First-principles data

## rutile SnO2, chromium dopant on a tin site (Cr_Sn), charge 0, spin 1, about D2h symmetry, nucleus: Sn with 6 O at 2.06 to 2.08 Å, 3.69 Å from the atom with the most spin, mean of 4 alike
PBEsol on HSE06 geometries results
remark: the isotropic part lacks core polarization
Fermi contact term of the ¹¹⁹Sn hyperfine interaction: -40.3 MHz
axial component b of the tin-119 hyperfine tensor (A∥ = A_iso + 2b): -1.40 MHz